Computed values

compound	symmetry	case	theory	remark	result
amorphous SiN:H containing 20 at.% hydrogen (modeled as Si44N62H26)	-	one Kr atom, most stable site in a single supercell, center 2.78 Å from the nearest unperturbed host atom, shortest guest–host distance d(Kr–H) = 2.79 Å	r2SCAN+rVV10	not checked against measurements; the glass is a bond-switching model	dissolution energy (referenced to the free gas, negative if favorable) -0.40 eV; E_sol(with ZPE) − E_sol(without ZPE) 0.01 eV
gas-phase reaction Al(iBu)Cl2 → AlHCl2 + Me2C=CH2	-	-	r2SCAN-D4//PBE0-D3(BJ)	the same calculation in ωB97M-V missed its lab check; the saddle lies below the separated products	enthalpy of activation at 298 K (one step) 99.8 kJ/mol
Si	-	Si vacancy adjacent to Li in an interstitial position (V_Si–Li_i), total magnetic moment 2 μB for q = -1 and 1 μB for q = -2	HSE06	the spin is unsure; such energies were too low in their lab check	E_opt (vertical), electron photoionization to the conduction band from charge -2 0.32 eV; vertical emission energy for radiative capture of a hole by the defect in charge state -2 0.82 eV
Ru(C6H6)(chd) adsorbed on Al-terminated RuAl(100)	-	chd: 1,3-cyclohexadiene	optB88-vdW//rev-vdW-DF2	the same calculation in rev-vdW-DF2 missed its lab check on binding energies	harmonic free energy of adsorption at 10 Pa and 200 °C 0.58 eV; harmonic free energy of adsorption at 10 Pa and 300 °C 0.85 eV; harmonic free energy of adsorption at 10 Pa and 400 °C 1.11 eV
a-Ta2O5 with a surface OH coverage of 4.7 per nm²	-	tetrakis(dimethylamido)hafnium adsorbed on a full inhibitor layer of ethanol (bound by EtOH + OH* → C2H5O* + H2O; 4.7 per nm²), supercell area of 1.27 nm²	transition-state theory on optB88-vdW//r2SCAN+rVV10	not checked against measurements; one patch of a glass that a learned potential made; the slab has a lower form; with estimated vibrations	activation energy for molecular desorption from the Arrhenius equation at 250 °C 1.19 eV; decadic logarithm of the molecular desorption rate constant in s⁻¹ at 150 °C 9.5; decadic logarithm of the molecular desorption rate constant in s⁻¹ at 250 °C 12.2
a free-standing (110) film of 10 cation layers cut from rock salt (Fm-3m) MgO	-	2×2 cell, with 2 × (O replaced by NH) on each face per 50 Å² cell	r2SCAN+rVV10	not checked against measurements; sensitive to the arrangement of H	absolute value of the vacuum-level discontinuity across the film 0.21 eV; ionisation potential shift relative to the clean slab (measured from the bulk valence band maximum, averaged over the two faces) 0.17 eV
Ge	-	N-vacancy complex (NGe–VGe), total magnetic moment 1 μB for q = -2 and 0 μB for q = -3	HSE06	depends on the cell's size; such energies were too low in their lab check	E_opt (vertical), electron photoionization to the conduction band from charge -3 0.24 eV; vertical emission energy for radiative capture of a hole by the defect in charge state -3 0.56 eV; vertical absorption energy for exciting a valence band electron to the defect at charge -2 0.75 eV
slab model of the orthorhombic Pca21 ZrO2 (101) surface (free-standing, 8 cation layers)	-	polar axis along c, 1 NH3 adsorbed on each surface per 37 Å² cell	r2SCAN+rVV10	not checked against measurements; it may have no barrier to the lower form; only metastable	mean cation Bader charge Q_B in cation layer 1 from the positively polarised surface 2.63 e; mean cation Bader charge Q_B in cation layer 2 from the positively polarised surface 2.66 e; mean cation Bader charge Q_B in cation layer 3 from the positively polarised surface 2.68 e; mean cation Bader charge Q_B in cation layer 4 from the positively polarised surface 2.68 e; mean cation Bader charge Q_B in cation layer 5 from the positively polarised surface 2.68 e; mean cation Bader charge Q_B in cation layer 6 from the positively polarised surface 2.68 e
WRh3	P63/mmc, no. 194	single-crystalline, (11-20) top surface, I ∥ [0001], specularity parameter p = 0 at all surfaces	r2SCAN + a Boltzmann size-effect model	not checked against measurements; its bulk resistivity comes from a calculation that missed its lab check	resistivity at 295 K for a film thickness of 5 nm 23.7 μΩ·cm; resistivity at 295 K for a film thickness of 10 nm 21.5 μΩ·cm; resistivity at 295 K for a film thickness of 20 nm 20.1 μΩ·cm
elementary step CHNH2* + * → NH2* + CH* on Cu(111)	-	-	harmonic transition-state theory on rev-vdW-DF2	this method missed its lab check on barriers	decadic logarithm of the forward rate coefficient in s⁻¹ at 200 °C -1.5; decadic logarithm of the forward rate coefficient in s⁻¹ at 300 °C 0.9; decadic logarithm of the forward rate coefficient in s⁻¹ at 400 °C 2.5; log10 of the site-normalized backward rate constant in s⁻¹ at unit coverages, 300 °C 5.3
otherwise clean Si(001)-2×1	-	reaction CH3* + H* → CH4(g) (recombinative desorption) at neighbouring atoms of two dimers in one row (Ge-CH3 and Ge-H), 2.36 nm² cell	rev-vdW-DF2//r2SCAN+rVV10	r2SCAN+rVV10 missed its lab check on barriers; the reference surface relaxed to a lower form	energy barrier 1.93 eV; activation energy of the reverse reaction starting from the adsorbed products 1.71 eV
clean TiN(100)	-	bis(cyclopentadienyl)ruthenium adsorbed on a full inhibitor layer of aniline (bound by aniline → C6H6N* + ½ H2; 4.5 per nm²), supercell area of 1.78 nm²	r2SCAN+rVV10	its electronic state is in doubt	shortest Ru–H distance between the molecule and an inhibitor (Ru in the molecule, H in the inhibitor) 3.14 Å; height of the precursor's Ru relative to the undisturbed layer's topmost non-H atom 3.5 Å; Bader charge of the adsorbate 0.01 e
a Ge vacancy near the interface of pseudomorphic Si0.75Ge0.25 on Si(001)	-	0.7 Å into the Si0.75Ge0.25 from interface 1, at a site bonded to 4 Si	HSE06	one site in one model; one charge is only metastable; a nearby site is lower; a lower state of another sort isn't counted; this method missed its lab check	thermodynamic charge transition level ε(+2/+1) referenced to the Si0.75Ge0.25 valence band maximum -0.18 eV; E_c − E(+2/+1), Si0.75Ge0.25 1.09 eV; Fermi energy relative to the Si VBM at which charge states +2 and +1 are equally stable 0.08 eV; (+2/+1) charge transition level below the CBM of Si 1.04 eV; thermodynamic charge transition level ε(+1/0) referenced to the Si0.75Ge0.25 valence band maximum -0.18 eV; E_c − E(+1/0), Si0.75Ge0.25 1.09 eV
Co	Fm-3m	free-standing 0.59 nm diameter [100] nanowire, 9 atoms per repeat	PBEsol	-	bond deficit of the ideal cut normalised to the bulk bond count (r_cut = 2.94 Å) 41 %; proportion of under-coordinated atoms in the unrelaxed, as-cut geometry 89 %
WH2Cp2 adsorbed on W(110)	-	-	r2SCAN+rVV10//rev-vdW-DF2	the same calculation in rev-vdW-DF2 missed its lab check; some starts fell apart, so it may be short-lived	chemisorption or physisorption energy (negative if bound) -5.53 eV; formation energy (reference species: W(s), CH4(g), H2(g)) 8.08 eV
CHCCHCHCCH adsorbed on the Ru (10-11) facet	-	-	RPBE//rev-vdW-DF2	the same calculation in rev-vdW-DF2 missed its lab check on binding energies	harmonic free energy of adsorption at 10 Pa and 200 °C -3.38 eV; harmonic free energy of adsorption at 10 Pa and 300 °C -3.05 eV; harmonic free energy of adsorption at 10 Pa and 400 °C -2.72 eV